Hf3TiSe5Te3 (space group P3m1), at 2 GPa by rVV10 -> calculated bandgap energy 0.00 eV
Mn$_{4}$Fe$_{2}$AlPb (space group I4/mmm) by PBEsol -> E$_{form}$ 0.25 eV atom⁻¹
Zn$_{2}$Al$_{2}$S$_{2}$Se$_{3}$ (space group P$\bar{3}$m1) by r²SCAN+D3(BJ) -> E$_{form}$ -0.92 eV atom⁻¹
In$_{3}$Ga$_{5}$P$_{2}$As$_{6}$ (space group R3m), external pressure of 2 GPa by PBEsol (remark: without LO-TO splitting) -> highest optical phonon frequency at Γ 359 cm⁻¹
SrLaO4 (space group Cm), +2.25% biaxial strain in the (100) plane by HSEsol -> DOS within ~0.2 eV of E$_{F}$ 0.454 states/eV per atom
Hg$_{3}$S$_{2}$Se (space group Imm2) by PBEsol -> G$_{VRH}$ 15.21 GPa, VRH Young's modulus 41.90 GPa, ν$_{H}$ 0.378, longitudinal wave speed c$_{L}$ in a polycrystal 3.152 km/s, isotropic aggregate V$_{S}$ 1.397 km/s, Debye temperature from elastic wave velocities 157.5 K
Sc3GeTe2 (space group P-3m1) by PBEsol (remark: without LO-TO splitting) -> highest optical phonon frequency at Γ 240 cm⁻¹
Cu$_{2}$Ni$_{2}$AgAuIn$_{4}$ (space group Cm) by PBEsol -> volume 17.1 Å³ per atom
Ge3Pb3C2 (space group Pmm2) by PET-OMat-S (machine-learned potential) (remark: without LO-TO splitting) -> highest optical phonon frequency at Γ 650 cm⁻¹
Be2HgZnS4 (space group Cm) by PBEsol -> E$_{form}$ -0.71 eV atom⁻¹
MgLiCuSnS$_{4}$ (space group I$\bar{4}$), (001) biaxial strain, ε = +3% by HSE06 -> strain perpendicular to the (001) plane -3.933 %
Al$_{2}$BP$_{3}$ (space group Imm2) by SOGGA11 -> volume 17.1 Å³ per atom
L12 ZrPt$_{3}$, biaxially strained by +1.5% in the (001) plane, cell otherwise fixed by r²SCAN+rVV10 -> DOS within ~0.2 eV of E$_{F}$ 0.152 states/eV per atom, mean carrier speed at the Fermi energy 3.871 10⁵ m/s, ΔE vs. the undeformed cell 12.07 meV atom⁻¹, mean in-plane stress (negative in compression) 7.690 GPa
Mn2InSn (space group P4/mmm) by PBEsol (remark: not the ground state) -> E$_{form}$ 0.27 eV atom⁻¹
V5Pd (space group Cmmm), -2.25% uniaxial strain along [001] by HSE06 -> DOS within ~0.2 eV of E$_{F}$ 0.594 states/eV per atom
NOClF$_{4}$ (space group I4cm), external pressure of 3 GPa by rVV10 -> volume 12.9 Å³ per atom